Simulation summary

Compound	Space group	Functional	Result
KSn2SbTe4	R-3m	r2SCAN+rVV10	energy above competing phases -6 meV/atom
Sc3CdN	Pm-3m	r2SCAN+rVV10	energy above competing phases -100 meV/atom; states at Fermi level 0.15 per eV per atom
CdHgS$_{2}$	C2/c	r2SCAN+rVV10	energy above competing phases 21 meV/atom
As$_{5}$Li$_{11}$Si$_{6}$Te$_{22}$	C2	r2SCAN+rVV10	energy above competing phases 37 meV/atom
Bi$_{2}$IInSe$_{4}$	R3m	r2SCAN+rVV10	energy above competing phases 32 meV/atom
GaLiMgO$_{6}$Te	R3	HSE06 hybrid DFT	energy above competing phases 40 meV/atom
B$_{11}$Bi$_{4}$GaS$_{24}$	P1	r2SCAN+rVV10	energy above competing phases 42 meV/atom
NbPdSi	Pnma	r2SCAN meta-GGA	energy above competing phases -19 meV/atom; states at Fermi level 0.55 per eV per atom
BeCs$_{2}$O$_{4}$Ti	F$\bar{4}$3m	r2SCAN meta-GGA	energy above competing phases 44 meV/atom
bismuth oxysulfide	I4/mmm	r2SCAN+rVV10	energy above competing phases -45 meV/atom
scheelite-type lutetium arsenate	-	r2SCAN+rVV10	energy above competing phases -236 meV/atom
Rb$_{2}$SiTe$_{3}$	P$\bar{1}$	r2SCAN+rVV10	energy above competing phases 8 meV/atom